DFT results

r²SCAN+D4 gives AsO2S4Sb3 (P-1) an abs(Ev↑ − Ev↓) of 0.00 eV.
r²SCAN+D4 predicts that RhI2Br (C2/m) has an abs(Ev↑ − Ev↓) of 0.00 eV.
a calculation of effective masses (r²SCAN on HSE06's structure, without spin-orbit coupling) predicts that beta-GaInO3 has an abs(Ev↑ − Ev↓) of 0.00 eV.
a calculation of effective masses (r²SCAN on HSE06's structure, without spin-orbit coupling) predicts that silver scandium selenide (AgScSe2) (R-3m) has an abs(Ev↑ − Ev↓) of 0.00 eV and an average effective mass of the heavier carrier (r2SCAN) of 1.24 m_e.
a calculation of effective masses (r²SCAN on HSE06's structure, without spin-orbit coupling) gives Al3Li5P2Si2 (I-4m2) an abs(Ev↑ − Ev↓) of 0.00 eV and an average effective mass of the heavier carrier (r2SCAN) of 0.41 m_e.
a calculation of effective masses (r²SCAN on HSE06's structure, without spin-orbit coupling) gives In4GeSiS4 (P21/m) an abs(Ev↑ − Ev↓) of 0.00 eV and an average effective mass of the heavier carrier (r2SCAN) of 0.37 m_e.